First-principles data

Q: What does PET-OMat-S (machine-learned potential) give for Sn5SiC6 in Cm?
A: The atomic volume is 15.6 A^3/atom.

Task: estimate the MACE-MPA-0 (machine-learned potential) result for rhombohedral Na2HfSeO6 in R-3.
Answer: atomic volume 11.4 A^3/atom

Task: estimate the r²SCAN result for cubic IrPdCuAl in F-43m (+1% uniaxial strain along [110]).
Answer: lowest zone-center optical phonon frequency (negative if imaginary) 152.3 cm-1

Q: What does PBEsol give for tetragonal aluminum nitride in P42/mnm?
A: The calculated band gap Eg is 3.75 eV.
In the lab, AlN (adamantine, P63mc) shows a band gap of 6.2 eV (300 K).

Task: estimate the mBJ result for tetragonal Na2ZnO2 in I4/mmm (remark: doubtful).
Answer: reciprocal of the direction-averaged inverse hole effective mass 2.671 m₀

Task: estimate the PBEsol result for orthorhombic nickel trialuminide in Pmmm.
Answer: elastic-constant Debye temperature TD 433.8 K

Task: estimate the GAM result for H4SnNBr3 in R3.
Answer: heat of formation -0.70 eV per atom

Q: What does PET-OMat-S (machine-learned potential) give for tetragonal GaGe2Sb in I-42d?
A: The atomic volume is 27.2 A^3/atom.